Compound  Case  Functional  Remark  Initial-state O 1s core-level shift (CLS) from the mean O binding energy in the defect-free film [eV]  Initial-state O 1s core-level shift (CLS) from the same atom's binding energy in the pristine structure [eV]
a-InGaZnO₄ (cooling rate 270 K/ps)  O atom (bonded to 1 In, 1 Ga and 2 Zn; 3.41 Å from the defect) at interstitial H (charge -1; as H on metal; nearest metals Zn at 1.7 Å, In at 1.8 Å, Ga at 2.5 Å, Zn at 3.3 Å and Zn at 3.3 Å)  DFT (r2SCAN)  not checked against measurements; a learned potential made the glass; usually not the lowest form at this charge; without the cell's charged background, about 0.2 eV higher per unit of positive charge; with the core hole its sign may differ  0.35  0.10